Task: estimate the r2SCAN+rVV10 result for CsK3Si2As4 (Cm).
Answer: formation energy -0.58 eV per atom

Task: estimate the r2SCAN+rVV10 result for Cs2RbBi2Ta3O12 (Cm).
Answer: formation energy -2.42 eV per atom

Q: What does r2SCAN give for NiFe2AsTe2 (Pm)?
A: The formation energy is -0.05 eV per atom.

Task: estimate the HSEsol result for Cs20BiAs3S16F8 (Amm2).
Answer: formation energy -1.52 eV per atom

Task: estimate the r2SCAN result for La2O2(CN2) (lanthanum dioxymonocyanamide) (P-3m1).
Answer: formation energy -2.33 eV per atom

Task: estimate the r2SCAN result for Nd2Ni2Al (Immm).
Answer: formation energy -0.42 eV per atom

Task: estimate the r2SCAN result for Na2GaAlO4 (P2/m).
Answer: formation energy -2.41 eV per atom

Q: What does r2SCAN give for LaY3Hf2Ta2N10 (Pm)?
A: The formation energy is -1.71 eV per atom.

Task: estimate the r2SCAN result for Co4IrPt4 (C2/m).
Answer: formation energy -0.05 eV per atom

Q: What does r2SCAN give for Zn2BeSe3 (Cmc2_1)?
A: The formation energy is -0.87 eV per atom.

Task: estimate the HSE06+D3 result for InSbSe3 (Pnma).
Answer: formation energy -0.47 eV per atom

Task: estimate the r2SCAN result for CaTaO3 (Pnma).
Answer: formation energy -3.08 eV per atom